| formula | symmetry | functional | remark | formation energy [eV per atom] |
|---|---|---|---|---|
| Ga3SeS2 | P-1 | HSE06+D3(BJ) | - | -0.8 |
| monoclinic Pb2Sb2O4IBr | Pm, No. 6 | r²SCAN | - | -1.3 |
| SrIrRhO6 | P312 | MS-PBEl | doubtful | -1.2 |
| Mg2Ti4CN | P-3m1 | rev-vdW-DF2 | - | -0.8 |
| BaPd2Pt2Ag | Imm2 | SevenNet-0 (machine-learned potential) | - | -0.4 |
| trigonal Cu2In2Sb | P-3m1, No. 164 | r2SCAN+rVV10 | - | 0.1 |
| Ta3Ru | Immm | r2SCAN+SOC | - | -0.3 |
| tetragonal LaAg2Ga2 | I4/mmm, No. 139 | r2SCAN+SOC | - | -0.5 |